Within r²SCAN, FeRh2Al3 (space group P4/mmm) (+5.4% shear strain between [100] and [001]) is found to have a density of states within about 0.2 eV of the Fermi level of 0.356 states/eV per atom, an energy relative to the unstrained cell of 15.42 meV/atom and a shear stress of 7.230 GPa.
Within LDA, monoclinic Rb2NbBr2I4 (space group C2/m) (+1.5% uniaxial strain along [100]) is found to have a density of states within about 0.2 eV of the Fermi level of 1.091 states/eV per atom.